First-principles data

* O in place of one Mo atom 3.1 Å below the Si-terminated tetragonal MoSi2(112) surface, O relaxes off the site: RPBE on rescaled rev-vdW-DF2 geometries (remark: the same calculation in rev-vdW-DF2 missed its lab check on pure metals) reaction energy for substituting O for Mo, consuming H₂O(g) and releasing H₂(g) and Mo(s) 3.39 eV, segregation energy E_seg with respect to the same type of site at a depth of 5.0 Å (negative if this site is favoured) -0.79 eV
* Mo₃Si(110) slab with one P atom substituted at the Mo site 2.4 Å below its Si-terminated surface: rev-vdW-DF2 (remark: this method missed its lab check on pure metals) substitutional incorporation energy (P source: gaseous PH₃ minus 3/2 H₂, Mo sink: crystalline Mo) 0.64 eV, segregation energy E_seg with respect to the same type of site at a depth of 4.1 Å (negative if this site is favoured) -0.02 eV
* Br substituting for one Al atom at a depth of 5.4 Å in Al-terminated Al₃Ti(110): RPBE on rescaled rev-vdW-DF2 geometries (remark: the same calculation in rev-vdW-DF2 missed its lab check on pure metals) incorporation energy of Br in place of Al (Br supplied by gaseous HBr minus ½ H₂, displaced atom going to crystalline Al) 2.61 eV
* one W atom filling a single Al vacancy 2.2 Å beneath the Al/Rh-terminated (110) facet of RhAl: BEEF-vdW on rescaled rev-vdW-DF2 geometries (remark: the same calculation in rev-vdW-DF2 missed its lab check on pure metals) ΔE_sub (W from W(s), Al to Al(s)) 2.78 eV, segregation energy E_seg with respect to the same type of site at a depth of 4.3 Å (negative if this site is favoured) -0.61 eV
* substitutional Sn at a top-layer Al site of the Al-terminated θ-CuAl₂(001) surface: BEEF-vdW on rescaled rev-vdW-DF2 geometries (remark: the same calculation in rev-vdW-DF2 missed its lab check on pure metals) substitution energy referenced to solid α-Sn and solid Al -0.24 eV, segregation energy E_seg with respect to the same type of site at a depth of 4.7 Å (negative if this site is favoured) -1.04 eV
* Pt occupying a single Ru vacancy in CsCl-type RuSi, 0.2 Å below the mixed Ru–Si termination of the (110) surface: RPBE on rescaled rev-vdW-DF2 geometries (remark: the same calculation in rev-vdW-DF2 missed its lab check on pure metals) ΔE_sub (Pt from Pt(s), Ru to Ru(s)) -0.28 eV, segregation energy E_seg with respect to the same type of site at a depth of 4.2 Å (negative if this site is favoured) -0.96 eV
* substitutional Ti on one Si site 4.4 Å below the Si-terminated C54-TiSi₂(111) surface, shortest axis a, longest axis c: BEEF-vdW on rescaled rev-vdW-DF2 geometries (remark: the same calculation in rev-vdW-DF2 missed its lab check on pure metals; the clean surface is partly reconstructed) ΔE_sub (Ti from Ti(s), Si to Si(s)) 0.80 eV
* substitutional O at a top-layer Si site of Ni/Si-terminated NiSi(111), off-site relaxation of O, indices for a cell with b < a < c: r2SCAN+rVV10 on rescaled rev-vdW-DF2 geometries (remark: the same calculation in rev-vdW-DF2 missed its lab check on pure metals) reaction energy for substituting O for Si, consuming H₂O(g) and releasing H₂(g) and Si(s) 0.37 eV
* Ti in place of one Ni atom in the top plane of the Ni-terminated δ-Ni2Si(100) surface, axes b < a < c: r2SCAN+rVV10 on rescaled rev-vdW-DF2 geometries (remark: the same calculation in rev-vdW-DF2 missed its lab check on pure metals; the clean slab may be magnetic) ΔE for host + Ti(s) → host with Ti replacing one Ni + Ni(s, ferromagnetic) -0.04 eV
* one B atom filling a single Si vacancy 5.0 Å beneath the Si/Ti-terminated (210) facet of TiSi, axes b < c < a: RPBE on rescaled rev-vdW-DF2 geometries (remark: the same calculation in rev-vdW-DF2 missed its lab check on pure metals) substitutional incorporation energy (B source: gaseous BH₃ minus 3/2 H₂, Si sink: crystalline Si) -0.31 eV
* Mg in place of one Cu atom 5.4 Å below the Cu(100) surface: BEEF-vdW on rescaled rev-vdW-DF2 geometries (remark: the same calculation in rev-vdW-DF2 missed its lab check on pure metals) ΔE_sub (Mg from Mg(s), Cu to Cu(s)) -0.17 eV
* Ti substituting for one Ru atom at a depth of 0.7 Å in Ru(101̄0): r2SCAN+rVV10 on rescaled rev-vdW-DF2 geometries (remark: the same calculation in rev-vdW-DF2 missed its lab check on pure metals) ΔE_sub (Ti from Ti(s), Ru to Ru(s)) -1.68 eV, segregation energy E_seg with respect to the same type of site at a depth of 4.6 Å (negative if this site is favoured) -0.52 eV
* substitutional Nb atom in the top layer of Ir(111): r2SCAN+rVV10 on rescaled rev-vdW-DF2 geometries (remark: the same calculation in rev-vdW-DF2 missed its lab check on pure metals) ΔE_sub (Nb from Nb(s), Ir to Ir(s)) -2.06 eV, segregation energy E_seg with respect to the same type of site at a depth of 4.4 Å (negative if this site is favoured) 0.17 eV
* RuAl(100) slab with one Pd atom substituted at the Ru site 4.3 Å below its Al-terminated surface: RPBE on rescaled rev-vdW-DF2 geometries (remark: the same calculation in rev-vdW-DF2 missed its lab check on pure metals) ΔE_sub (Pd from Pd(s), Ru to Ru(s)) -0.91 eV
* Ru_Si defect in the topmost plane of the Si-terminated (011) surface of PtSi, off-site relaxation of Ru, indices for a cell with b < a < c: RPBE on rescaled rev-vdW-DF2 geometries (remark: the same calculation in rev-vdW-DF2 missed its lab check on pure metals) ΔE_sub (Ru from Ru(s), Si to Si(s)) 1.99 eV, segregation energy E_seg with respect to the same type of site at a depth of 5.1 Å (negative if this site is favoured) -0.34 eV
* Ti in place of one Si atom 1.9 Å below the Si-terminated NbSi2(10-12) surface: r2SCAN+rVV10 on rescaled rev-vdW-DF2 geometries (remark: the same calculation in rev-vdW-DF2 missed its lab check on pure metals) ΔE_sub (Ti from Ti(s), Si to Si(s)) 1.00 eV, segregation energy E_seg with respect to the same type of site at a depth of 4.1 Å (negative if this site is favoured) 0.04 eV